Simulation summary

reaction Ir(cod)(Cp)* → Ir(Cp)* + cod* on Ir(211), cod: 1,5-cyclooctadiene by harmonic transition-state theory on rev-vdW-DF2 (remark: this method missed its lab check on barriers; the barrier may be far too high, as the path may not begin at the reactant's lowest pose; only an estimate, as no saddle converged) → log₁₀(k_−1/s⁻¹), reverse step, per site with θ = 1 for each reacting adsorbate, T = 300 °C -40.9, reactive sticking coefficient at 300 °C (log10) -9.5
fluorinated rutile SnO2(110), with 4.7 terminal F and 4.7 bridging F per nm², recoil ejection of F from the surface, topmost F, bonded to 1 surface Sn atom, initial velocity along the outward normal, 1.29 nm² supercell, T = 0 K by r²SCAN (remark: not checked against measurements; not converged with the k-mesh) → unrelaxed removal energy of neutral F (all atoms fixed) 4.36 eV
amorphous Al3O3N network, one Kr atom, at the bottleneck in one periodic cell, closest contact 2.44 Å between Kr of the gas and Al of the glass, opening centred 2 Å from the nearest atom of the undisturbed structure by rev-vdW-DF2 on r²SCAN+rVV10 geometries (remark: not checked against measurements; a learned potential made the glass; bonds of the glass change; what the saddle joins is unconfirmed; the top is approximate, as no saddle converged) → overall permeation barrier along the optimal minimum-energy path (MEP) through the glass, referenced to the isolated gas species 6.11 eV, diffusion activation energy ED (maximum along the most favourable pathway through the glass, measured from the most stable site) 3.84 eV
the gas-phase protolysis MoCl4 + CH3CH2OH → Mo(CH3CH2O)Cl3 + HCl by transition-state theory with Eckart tunneling on ωB97M-V//ωB97X-D3(BJ) (remark: this method missed its lab check on rates; overstated, as the saddle lies below the reactants) → log₁₀ reaction probability per collision (100 °C, high-pressure limit) -4.0, log₁₀ reaction probability per collision (200 °C, high-pressure limit) -4.2, log₁₀ reaction probability per collision (300 °C, high-pressure limit) -4.3, log₁₀ reaction probability per collision (400 °C, high-pressure limit) -4.4
α-Al2O3, complex formed by an oxygen self-interstitial and a hafnium-for-aluminum substitution, charge state 0, total spin 1/2, approximate point group C1 by DD-PBE0 on HSE06 geometries (remark: this charge is never the stable one) → total aluminum spin population -0.02 electrons, total hafnium spin population 0.02 electrons, total oxygen spin population 1.01 electrons
pristine AlAs(110), reaction InCH3(g) → InCH3* (adsorption of a growth species), slab area 1.36 nm² per cell by HSE06-D3(BJ)//r²SCAN+rVV10 (remark: not checked against measurements) → energy of adsorption (negative = bound) -2.05 eV
monoclinic ZrO2, complex formed by a niobium-for-zirconium substitution and a lanthanum-for-zirconium substitution, charge +1, spin 1/2, about C1 symmetry, nucleus: Zr with 7 O at 2.03 to 2.51 Å, 2.51 Å from the atom with the most spin by HSE06 (remark: a lower, rearranged state exists; the isotropic part is numerically unsure by about 3 MHz; the isotropic part lacks core polarization) → smallest-magnitude principal value of the ⁹¹Zr hyperfine tensor 12.5 MHz, ⁹¹Zr hyperfine interaction tensor eigenvalue of second-largest magnitude 13.8 MHz, ⁹¹Zr hyperfine interaction tensor eigenvalue of greatest magnitude 15.6 MHz
wurtzite AlN (P63mc), Zn on Al's site next to interstitial H, charge +1, spin 1/2, about Cs symmetry, nucleus: Al with 4 N at 1.86 to 1.94 Å, 1.94 Å from the atom with the most spin by r²SCAN on HSE06 geometries (remark: the isotropic part lacks core polarization) → isotropic ²⁷Al HFCC -17.0 MHz, ²⁷Al dipolar hyperfine coupling b (A∥ = a_iso + 2b) 0.83 MHz
clean Mo(110) surface, surface Mo atom (bonded to 10 Mo, and to N of the adsorbate; 0.1 Å above the adsorbate-free surface's top heavy atom) beside intact adsorbed MeNH2, areal coverage of 0.89 per square nanometer by r²SCAN on r²SCAN+rVV10 geometries → ground-state Bader charge of Mo 0.20 e, Bader charge on Mo in the core-hole state, including the charge of the hole -0.24 e
4H-SiC (P63mc), P on C's site next to P on Si's site, 4H polytype, charge +1, spin 1/2, on the hexagonal site of C and the quasi-cubic site of Si, about Cs symmetry, nucleus: C with 1 P at 1.80 Å and 3 Si at 1.90 to 1.91 Å, 1.8 Å from the atom with the most spin by DD-PBE0 on HSE06 geometries (remark: this charge is never the stable one) → isotropic ¹³C hyperfine coupling constant 63.3 MHz, dipolar part of the ¹³C hyperfine interaction, (A∥ − A_iso)/2 1.23 MHz, atomic spin population (Voronoi partitioning) 0.034 electrons
reaction Rh(acac)(cod)* → Rh(acac)* + cod* on Rh(211) precovered with 1.1 acac per nm², 1.78 nm² cell, acac: acetylacetonate, cod: 1,5-cyclooctadiene by optB88-vdW//rev-vdW-DF2 (remark: the same calculation in rev-vdW-DF2 missed its lab check on clean surfaces' barriers; the barrier may be far too high, as the path may not begin at the reactant's lowest pose; close to its periodic image, so may depend on the cell's size; the clean surface was searched harder than the layer; DFT didn't follow the whole path) → change in transition-state energy from the clean surface, with both energies relative to the gas 0.47 eV
clean Pd(111) surface, Ge atom (in GeH; bonded to H, and to 3 Pd of the surface) of reacted GeH4 (split into GeH (on Pd) and 3 × H (on Pd)), areal coverage of 0.95 per square nanometer by r²SCAN ΔSCF on r²SCAN+rVV10 geometries (remark: not checked against measurements; a 3p hole stands in for the 3d one; other products may be lower) → work-function-corrected Ge 3d5/2 binding energy shift vs. Ge with 4 bonded H neighbours in GeH4 vapour (Φ of the adsorbate-free surface added) -2.42 eV, Ge 3d5/2 binding-energy shift excluding final-state relaxation, with the pre-adsorption surface work function added (reference: Ge bonded to 4 H in gas-phase GeH4) 1.48 eV, final-state (FS) term of the Ge 3d5/2 CLS (ref. Ge bound to 4 H in GeH4 gas, adsorbate-free surface WF added) -3.90 eV
subsurface interstitial F under the Ru/Si-terminated CsCl-type RuSi(110) surface, the most weakly bound atom of an adsorbed layer of 9.6 F atoms/nm² (7 per cell), with the others left on the surface, most stable site up to 2.15 Å deep by rev-vdW-DF2 (remark: a host atom moved far off its site; metastable, as a structure with a displaced host atom lies over 1 eV lower) → frequency ν of the softest of the three localized F modes with the host held fixed 251 cm-1, ν_mid(F) (middle of 3 modes, fixed host) 277 cm-1, wavenumber ν̃ of the highest of three localised fluorine vibrations in a static lattice 588 cm-1
gas-phase protolysis Rh(MeCp)(chd) + HBr → Rh(chd)Br + MeCpH, MeCpH: 1-methylcyclopentadiene, chd: 1,3-cyclohexadiene by ωB97M-V//ωB97X-D3(BJ) → quantum tunnelling correction factor at 100 °C from the Eckart model for the highest transition state 1, quantum tunnelling correction factor at 200 °C from the Eckart model for the highest transition state 1, quantum tunnelling correction factor at 300 °C from the Eckart model for the highest transition state 1, quantum tunnelling correction factor at 400 °C from the Eckart model for the highest transition state 1
In-Ga-Zn oxide (amorphous, 3:2:1 metal atomic ratio), In atom (with a share of the trapped electrons; neighbours O at 2.13, 2.19 and 2.25 Å; nearest metal In at 2.90 Å; 4.35 Å from the defect) at interstitial H (charge -1; as a hydroxyl; nearest metals In at 2.6 Å, Zn at 2.6 Å, In at 2.7 Å, Ga at 2.8 Å and Ga at 3.0 Å) by r²SCAN (remark: not checked against measurements; a learned potential made the glass; it may ionize in a larger cell; metals trap two of the electrons, and in HSE06 such forms are almost never as stable as charge +1; without the cell's charged background, about 0.2 eV higher per unit of positive charge; with the core hole its sign may differ) → initial-state contribution to the In 1s binding energy shift from the average over In atoms in the defect-free film 0.15 eV, change in the atom's initial-state In 1s binding energy on introducing the defect -0.15 eV
wurtzite GaN with Mg on 8.33% of the cation sites and Sn on 8.33% of the cation sites, stress-free, one quasi-random Ga40Mg4Sn4N48 cell, uniform polarization reversal through the layered hexagonal structure by LDA (remark: the same calculation in r2SCAN+rVV10 missed its lab check; real films switch at far lower fields) → homogeneous-switching coercive field from the path's steepest slope, forward 35.7 MV/cm, backward-switching intrinsic Ec, from the steepest gradient of the energy–polarization path 34.5 MV/cm